First-principles data

r2SCAN molecular dynamics gives a struck F lattice atom in AlF₃ (α-AlF₃, 2-fold coordinated by Al, 176-atom supercell at 0 K, recoil along [-0.58 -0.37 0.94 1], 82° from the nearest bond direction, impact parameter 0.9 Å to the F atom 2.8 Å ahead, single trajectory at 18.8 eV recoil energy) a displacement of the primary knock-on atom from its lattice site at 3.26 fs of 0.45 Å, a displacement of the primary knock-on atom from its lattice site at 4.07 fs of 0.56 Å, a displacement of the primary knock-on atom from its lattice site at 6.54 fs of 0.88 Å, a displacement of the primary knock-on atom from its lattice site at 9.08 fs of 1.20 Å, a displacement of the primary knock-on atom from its lattice site at 13.71 fs of 1.68 Å and a displacement of the primary knock-on atom from its lattice site at 21.17 fs of 2.14 Å.
r2SCAN molecular dynamics gives a struck In lattice atom in GaInAs₂ (CuAu-ordered zinc-blende lattice, recoiling atom coordinated by 4 As, 144-atom supercell at 0 K, launched roughly 3° away from [1̄1̄1̄] (67° from the nearest bonded neighbour), 2.1 Å impact parameter on the As atom 4.3 Å ahead, one trajectory, recoil energy 9.09 eV) (remark: may be off, as a trajectory didn't conserve energy well) a displacement of the primary knock-on atom from its lattice site at 73.68 fs of 2.42 Å, a displacement of the primary knock-on atom from its lattice site at 113.23 fs of 3.18 Å, a displacement of the primary knock-on atom from its lattice site at 165.73 fs of 3.67 Å, a displacement of the primary knock-on atom from its lattice site at 248.23 fs of 4.02 Å, a displacement of the primary knock-on atom from its lattice site at 375.73 fs of 4.17 Å and a displacement of the primary knock-on atom from its lattice site at 563.23 fs of 4.91 Å.
r2SCAN molecular dynamics predicts that a struck O lattice atom in ZnGaInO₄ (layered, Ga/Zn-ordered structure, axes b < a < c, bonded to 2 Ga and 2 Zn, 182-atom cell at 0 K, kicked about 3° off [010], 33° from pointing at a bonded neighbour, on a line that passes 0.2 Å from the O atom 3.3 Å ahead, one trajectory after a recoil of 17.2 eV) (remark: may be off, as a trajectory didn't conserve energy well) has a displacement of the primary knock-on atom from its lattice site at 3.12 fs of 0.44 Å, a displacement of the primary knock-on atom from its lattice site at 3.91 fs of 0.55 Å, a displacement of the primary knock-on atom from its lattice site at 5.5 fs of 0.75 Å, a displacement of the primary knock-on atom from its lattice site at 9.03 fs of 1.10 Å, a displacement of the primary knock-on atom from its lattice site at 13.18 fs of 1.44 Å and a displacement of the primary knock-on atom from its lattice site at 18.38 fs of 1.86 Å.
r2SCAN molecular dynamics gives a struck Al lattice atom in AlAs in F4̄3m, no. 216 (single 9.09 eV recoil event, 4 As nearest neighbours, 144-atom supercell at 0 K, initial velocity ~3° from [1̄1̄1̄] and 68° from the vector to one of those neighbours, aimed to miss the As atom 4.2 Å ahead by 2.1 Å) a displacement of the primary knock-on atom from its lattice site at 4.11 fs of 0.33 Å, a displacement of the primary knock-on atom from its lattice site at 5.53 fs of 0.44 Å, a displacement of the primary knock-on atom from its lattice site at 8.45 fs of 0.66 Å, a displacement of the primary knock-on atom from its lattice site at 11.46 fs of 0.89 Å, a displacement of the primary knock-on atom from its lattice site at 16.17 fs of 1.22 Å and a displacement of the primary knock-on atom from its lattice site at 24.56 fs of 1.78 Å.
r2SCAN molecular dynamics gives a struck Ga lattice atom in GaSb in F4̄3m, no. 216 (E_recoil = 11.9 eV, single run, T = 0 K, N = 144 atoms, CN = 4 (Sb), PKA direction [1 1 0.17], 28° off the PKA→Sb bond vector, impact parameter b = 0.5 Å to Ga 4.3 Å ahead) a displacement of the primary knock-on atom from its lattice site at 6.95 fs of 0.40 Å, a displacement of the primary knock-on atom from its lattice site at 8.97 fs of 0.51 Å, a displacement of the primary knock-on atom from its lattice site at 13.2 fs of 0.73 Å, a displacement of the primary knock-on atom from its lattice site at 17.86 fs of 0.94 Å, a displacement of the primary knock-on atom from its lattice site at 26.37 fs of 1.24 Å and a displacement of the primary knock-on atom from its lattice site at 38.72 fs of 1.58 Å.
r2SCAN molecular dynamics predicts that a struck P lattice atom in InP in F4̄3m, no. 216 (144-atom simulation box at 0 K, one trajectory at recoil energy 14.3 eV, 4 bonded In neighbours, knock-on along [-0.2 -1 -0.57] at 29° to the direction towards one of them, In atom 2.2 Å forward along the recoil axis and 1.2 Å off it) has a displacement of the primary knock-on atom from its lattice site at 433.84 fs of 3.08 Å and a displacement of the primary knock-on atom from its lattice site at 652.87 fs of 3.02 Å.
r2SCAN molecular dynamics gives a struck Al lattice atom in AlN in P6₃mc, no. 186 (wurtzite, coordinated by 4 N, 192-atom supercell at 0 K, recoil direction about 3° from [101̄0] and 59° from the direction to a bonded neighbor, impact parameter 0.5 Å with the N atom 3.6 Å ahead, single trajectory at a recoil energy of 97.2 eV) a displacement of the primary knock-on atom from its lattice site at 35.63 fs of 4.59 Å, a displacement of the primary knock-on atom from its lattice site at 54.58 fs of 4.68 Å, a displacement of the primary knock-on atom from its lattice site at 82.19 fs of 4.55 Å, a displacement of the primary knock-on atom from its lattice site at 122.27 fs of 4.43 Å, a displacement of the primary knock-on atom from its lattice site at 179.98 fs of 4.93 Å and a displacement of the primary knock-on atom from its lattice site at 270.8 fs of 4.89 Å.
r2SCAN molecular dynamics predicts that a struck N lattice atom in Si₂N₂O (sinoite (c < b < a), bonded to 3 Si, 200-atom model, 0 K, kick ~3° from [001], 63° from aiming at a bonded neighbour, trajectory line 0.2 Å from the N atom 4.8 Å ahead, 61.6 eV knock-on, one trajectory) has a displacement of the primary knock-on atom from its lattice site at 25.85 fs of 2.13 Å, a displacement of the primary knock-on atom from its lattice site at 39.23 fs of 2.55 Å, a displacement of the primary knock-on atom from its lattice site at 57.89 fs of 3.10 Å, a displacement of the primary knock-on atom from its lattice site at 87.37 fs of 3.56 Å, a displacement of the primary knock-on atom from its lattice site at 129.7 fs of 3.49 Å and a displacement of the primary knock-on atom from its lattice site at 195.41 fs of 3.20 Å.
r2SCAN molecular dynamics predicts that a recoiling Te atom in Sb2Te3 (tetradymite structure, bonded to 6 Sb, 140-atom cell at 0 K, at r2SCAN+rVV10's lattice, kicked along [0.07 -1 0.93 0.13], 47° from pointing at a bonded neighbour, on a line that passes 1.9 Å from the Te atom 4.0 Å ahead, one trajectory after a recoil of 13.1 eV) has a displacement of the primary knock-on atom from its lattice site at 80.19 fs of 2.76 Å, a displacement of the primary knock-on atom from its lattice site at 120 fs of 3.23 Å, a displacement of the primary knock-on atom from its lattice site at 176.9 fs of 3.27 Å, a displacement of the primary knock-on atom from its lattice site at 266.9 fs of 3.53 Å, a displacement of the primary knock-on atom from its lattice site at 394.4 fs of 3.43 Å and a displacement of the primary knock-on atom from its lattice site at 589.4 fs of 3.92 Å.